Computed values

gaseous NbCl4(OiPr)⁻, doublet, anion of: tetrachloro(isopropoxo)niobium by ωB97X-D3(BJ) -> shortest center-to-ligand Nb-Cl distance 2.356 Å, longest Nb–Cl distance from the central atom to a ligand 2.437 Å, d(Nb–O) 1.848 Å, smallest angle subtended at niobium by two bonded chlorine atoms 89 degrees, largest chlorine–niobium–chlorine bond angle 178 degrees, smallest Cl–Nb–O bond angle 89 degrees